At the DFT-r2SCAN level, Ag_{Ti} in beta-Ti₃Au (1 out of 24) shows a substitution energy of 1.2 eV.
At the DFT-HSE06 level, ZnIn₂Se₃S (Cm, No. 8) shows a hole mass (harmonic mean over directions) of 0.388 m_e and an energy of mixing from ZnIn2Se4 and ZnIn2S4 in the P-42m structure of 2.829 meV/atom.
At the DFT (LDA) level, Va_{La} (q = 0) in LaZnSi (P6₃/mmc, No. 194) (supercell size: 24 atoms) shows a density of states within about 0.4 eV of the Fermi level of 0.538 states/eV per atom.
At the DFT-r2SCAN level, a (100) slab of CaIrPtSi₂ (P4/nmm, No. 129) (8.2 Å thick layer) shows a theoretical band gap of 0.0 eV.
At the BLYP level, Al substituting for Si in a sheet of SiTe2 (1 in 8) (remark: doubtful: it includes the strain energy of another functional's geometry) shows a substitution energy of -0.8 eV.
At the DFT-r2SCAN level, Ba2Rh (P42/mnm) shows a volume of 41 Å³/atom.
At the SOGGA11 level, Y₄Fe₄InGa (C2/m, No. 12) shows a density of states within about 0.4 eV of the Fermi level of 1.026 states/eV per atom.
At the DFT-r2SCAN level, Va_{Al} (q = 0) (site 1 of 3) in Ti₄TaAl₅ (P2/m, No. 10) (supercell size: 30 atoms) shows a density of states within about 0.4 eV of the Fermi level of 0.760 states/eV per atom.
According to DFT-HSE06, Ge_{Si} in wurtz-kesterite Ag₂ZnSiS₄ (1 out of 4) has a lattice constant a of 6.456 Å, a lattice constant b of 6.626 Å, a lattice constant c of 10.24 Å, a mean distance from the doped site to its 4 nearest neighbours of 2.224 Å and a change in volume per atom of 0.840 %.
At the HSE12s+SOC level, a (001) slab of RbSbO₂ (C2/c, No. 15) (4.7 Å thick layer) shows a theoretical band gap of 3.6 eV.
According to rVV10, TaMn2S6 (C2/m) has a bulk modulus of 43 GPa.
At the DFT-r2SCAN level, C_{N} (site 2 of 4) in Ga₅N₄As (R3m, No. 160) (1 out of 16) shows a lattice constant a of 3.308 Å, a lattice constant c of 42.00 Å, a mean distance from the doped site to its 4 nearest neighbours of 1.959 Å and a change in volume per atom of 0.044 %.
According to DFT-r2SCAN, Sb_{Ge} in Mn₂Ge (P6₃/mmc, No. 194) (1 out of 12) has a density of states within about 0.4 eV of the Fermi level of 0.555 states/eV per atom, a spin polarisation near the Fermi level of -25.52 %, a net spin moment of the cell of 78.13 μB and a largest spin moment on one atom of 3.511 μB.
At the PBEsol+D3(BJ) level, a (100) slab of Ca₂CuF₈ (C2/m, No. 12) (13.3 Å thick layer) shows a largest spin moment on one atom of 0.546 μB.
According to DFT-HSE06, Sn_{Bi} in a sheet of MgBi₂Te₄ (1 out of 8) (remark: doubtful) has a work function of 5.3 eV.
At the DFT-r2SCAN level, W substituting for V (next to 4 Al and 8 V) in V5Al3 (C2/m) (1 in 20) shows a substitution energy of 0.4 eV.